Simulation summary

CsRb2Cr3Se6 (Cm)
functional: DFT-PBEsol
G<sub>VRH</sub>: 27.75 GPa
polycrystalline Young's modulus (Hill): 69.92 GPa
highest Gamma-point phonon wavenumber of the calculated cell: 256.1 cm-1
maximum local spin moment: 2.986 Bohr magnetons
mixing enthalpy with respect to R3m RbCrSe<sub>2</sub> and R3m CsCrSe<sub>2</sub>: 3.310 meV/atom
Voigt-Reuss-Hill Poisson ratio ν<sub>VRH</sub>: 0.260

Tl<sub>6</sub>SBr<sub>4</sub> (P4/mnc), neutral S monovacancy (V<sub>S</sub>), 44-atom cell
functional: hybrid DFT (HSE06)
calculated maximum gap around the Fermi energy: 1.156 eV
calculated energy separation between the highest filled and lowest empty states: 1.136 eV

CaNb<sub>3</sub>O<sub>8</sub> (Cm), neutral Nb monovacancy (V<sub>Nb</sub>) (site 2 of 3), 36-atom cell
functional: DFT-PBEsol
DOS within ~0.4 eV of E<sub>F</sub>: 0.000 states/eV per atom

Ba2Nb2O7 (Cmc21), Sn substituting for Nb (6-fold site), 1 in 8
functional: HISS
calculated maximum gap around the Fermi energy: 2.790 eV
calculated energy separation between the highest filled and lowest empty states: 2.790 eV
total magnetic moment per cell: 1 Bohr magnetons
maximum local spin moment: 0.625 Bohr magnetons

RuAgAuO5 (Imm2)
functional: r2SCAN+D3(BJ)
volume: 14 A^3/atom

MgPt<sub>2</sub>Si<sub>2</sub> (C2/m)
functional: hybrid DFT (HSE06)
DOS within ~0.2 eV of E<sub>F</sub>: 0.229 states/eV per atom

CaLa<sub>13</sub>Zr<sub>2</sub> (P4/mmm), far pair
functional: HSEsol
DOS within ~0.4 eV of E<sub>F</sub>: 1.225 states/eV per atom

TiFeSi (Pnma), (010) surface plane, 5.8 Å film
functional: hybrid DFT (HSE06)
E<sub>vac</sub> − E<sub>F</sub>: 4.7 eV